Calculated properties

At the rMS-RPBEl level, HfSn3O8 (space group P-4m2) (-1% uniaxial strain along [001]) shows an atomic volume of 14.1 Å^3/atom.
At the HSE06 level, BaAgAuF6 (space group No. 5) ([001], [010] shear strain component = +4.5%) (remark: without LO-TO splitting) shows a highest phonon wavenumber at q = 0 (without LO–TO splitting) of 627 cm^-1.
According to revTPSS, Sc4As3N (space group No. 221) (remark: doubtful: it includes the strain energy of another functional's geometry) has an alloy formation enthalpy from the Fm-3m parent compounds ScN and ScAs of 348.2 meV per atom.
According to PBEsol+DMFT, B2 CoHf (space group Pm-3m) has a maximum PM-phase persistent d-shell moment of 0.498 μ_B, a max. d-shell μ_inst of 1.495 μ_B and a quasiparticle mass renormalization of 1.738.
According to PBEsol, ordered PtI0.5Br1.5 (space group No. 1) (remark: doubtful) has an average electronic part of the relative permittivity of 8.704 and a n_avg (long-wavelength limit, mean over directions) of 2.950.
At the PET-OMat-S (machine-learned potential) level, YPd2AlGa2 (space group P-3m1) shows a K0 of 93 GPa.
According to HSE06, ScCuIn (space group No. 194) has an atomic volume of 19.0 Å^3/atom.
According to r2SCAN, ZrVAl2 (space group I4/mmm) has a heat of formation of -0.32 eV atom⁻¹.